Calculated properties

According to HSE06 + Boltzmann transport with a constant mean free path, L12 YPd3 [Pm-3m] (r2SCAN structure) (remark: the same calculation in r2SCAN missed its lab check) has an initial slope dρ_H/dB of the ordinary Hall resistivity at 295 K (negative if electron-like) of 1.27 ×10⁻¹⁰ m³/C.
At the ωB97M-V//ωB97X-D3(BJ) level, the reaction MoO2S(g) + e⁻ → MoO2(g) + S⁻(g) (remark: not checked against measurements; unsure, as CCSD(T) disagrees) shows a thermochemical threshold Eth(0 K) of 1.88 eV.
At the HSE06 on r2SCAN geometries level, a Ga atom (bonded to 4 O; 3.66 Å from the defect) (the higher in coupling of 2 such) at an O vacancy holding one H (charge +1; as H on metal; the missing O was bonded to 3 Ga and 1 Zn; nearest metals Ga at 2.1 Å, Zn at 2.2 Å, Ga at 2.4 Å, Ga at 2.5 Å and Ga at 3.1 Å) in low-density amorphous structure of InGaZnO4 at 5.53 grams per cubic centimetre (remark: such values missed their lab check; a learned potential made the glass; the structure isn't a minimum in HSE06) shows a nuclear quadrupole coupling constant C_Q of ⁷¹Ga of -17.7 MHz.
At the r2SCAN+rVV10//rev-vdW-DF2 level, the reaction Ru(PhEt)(chd)* → Ru(cyclo[CH2CHCHCHCHCH])(PhEt)* + H* on Ru(0001) precovered with 1.3 PhEt per nm² (1.59 nm² cell, PhEt: ethylbenzene, chd: 1,3-cyclohexadiene) (remark: the same calculation in rev-vdW-DF2 missed its lab check on clean surfaces' barriers; any barrier to entering the layer is left out) shows an ETS relative to the gas-phase reactant of -0.80 eV.
At the r2SCAN+rVV10 level, tetragonal (P42/nmc) HfO2 with Ga on 18.8% of the cation sites and compensating vacancies on 4.69% of the O sites (stress-free, one quasi-random Hf26Ga6O61 cell) (remark: the tetragonal cell is distorted, and is tetragonal only on average) shows an effective coordination of Ga atoms of 4.5, an average first-shell bond length of Ga of 1.907 Å, an effective coordination of Hf atoms of 6.5, an average first-shell bond length of Hf of 2.123 Å, an effective coordination of O atoms of 3.1 and an average first-shell bond length of O of 2.079 Å.
According to optB88-vdW//rev-vdW-DF2, the splitting of surface-bound CH2OH into surface-bound CHOH and one hydrogen adatom on the nickel/silicon-terminated (010) face of NiSi (b the shortest axis, c the longest) (remark: the same calculation in rev-vdW-DF2 missed its lab check) has a forward barrier Ea,fwd, referenced to the adsorbed reactant of 1.25 eV.
At the r2SCAN+rVV10 level, an O atom (bonded to H and C; donating an H bond to O) of gaseous trifluoroacetylacetone (enol) (Htfac) (isolated molecule) shows an O-H bond distance of 1.02 Å, an O-C bond distance of 1.31 Å and a d(H···O) of the donated H-bond of 1.55 Å.
According to r2SCAN with HSE06 band edges, P(O) in tetragonal perovskite PbTiO3 (on the 1b site with 1 Ti neighbours at a mean 1.76 Å) (remark: such peaks were too low in GaN; this method missed its lab check on levels) has a peak photon energy emitted if electron capture by the 0 charge state is radiative of 1.13 eV.
At the PBE0-D3(BJ) level, the gas-phase reaction Li(OMe) → Li + OMe shows a Li-L bond length in the reactant (L = leaving ligand, bound through O) of 1.580 Å, a total bond order to the leaving ligand (Wiberg-Mayer analysis) of 0.26, a relaxed force constant of the bond that breaks of 263 N/m, a Bader charge of the leaving ligand in the reactant of -0.90 e and an electronic dissociation energy to unrelaxed fragments of 358 kJ mol⁻¹.
According to B2GP-PLYP-D3(BJ)//ωB97X-D3(BJ), gaseous CoO(OH) (name: hydroxooxocobalt) (remark: not checked against measurements; the double hybrid and the other functionals disagree) has a vertical ionization potential of 11.58 eV.
According to harmonic transition-state theory on RPBE//rev-vdW-DF2, *SiFN(CH3)2 → *N(CH3)2 + *SiF on the Si-terminated (111) facet of C54-TiSi2 (remark: a lower minimum than the products' lies just after the saddle) has a log10 kb (s⁻¹ per site, unit coverages) at 300 °C of 11.4.
According to r2SCAN+rVV10, initially bare monoclinic HfO2(-111), after replacing 5.3 O per nm² by 2 Br each (1.31 nm² cell) (remark: a rebuilt layer, which a real surface needn't reach) has a pre-modification mean Bader charge, lifted surface Hf bonded to 4 added Br of 2.69 e, a post-modification mean Bader charge, lifted surface Hf bonded to 4 added Br of 2.38 e, an average length on the unmodified surface of the back bonds to O that stay intact, for surface Hf later lifted and bonded to 4 added Br of 2.150 Å and a mean bond length after surface treatment for the retained back bonds to oxygen of a lifted surface hafnium atom binding 4 added Br of 1.907 Å.
According to rev-vdW-DF2, RuH2(PF3)2 adsorbed on Al-terminated RuAl(100) precovered with 7.4 Al per nm² (1.07 nm² cell) has a net Bader charge of the adsorbate of -2.17 e, a ΔWF on adsorption of 0.57 eV and a largest harmonic frequency of the adsorbed species of 1708 1/cm.
According to DFT-LDA, (Er, F) co-doped anatase TiO2 (1 Er_Ti + 1 F_O in 8 f.u.) (lowest arrangement found, stress-free, space group Cm, the ideal anatase cell's axes a ≤ b) (remark: the same calculation in PBEsol on the r2SCAN+rVV10 structure missed its lab check) has an electronic contribution to the permittivity along a of 5.80, a bb component of the electronic dielectric tensor of 6.27 and an optical dielectric constant along the c axis of 5.68.
At the DD-PBE0 on HSE06 geometries level, As(Al) in AlN (charge -3, spin 1/2, about C1 symmetry, nucleus: N with 4 Al at 1.86 to 1.94 Å, 3.17 Å from the atom with the most spin) (remark: this charge is never the stable one) shows a ¹⁴N isotropic hyperfine coupling constant of 19.4 MHz, a dipolar hyperfine coupling T of ¹⁴N (A∥ = A_iso + 2T) of 1.89 MHz, a CQ(¹⁴N) of -0.19 MHz and a ∫(ρ↑ − ρ↓) dV over the atom's Voronoi cell of 0.049 electrons.
At the harmonic transition-state theory on RPBE//rev-vdW-DF2 level, the surface reaction CH3N_ads → CH3_ads + N_ads on RhAl(110), Al/Rh termination shows a log10 of the forward rate constant in s⁻¹ at 200 °C of -8.6, a log10 of the forward rate constant in s⁻¹ at 300 °C of -4.9, a log10 of the forward rate constant in s⁻¹ at 400 °C of -2.2 and a log10 kb (s⁻¹ per site, unit coverages) at 300 °C of 2.8.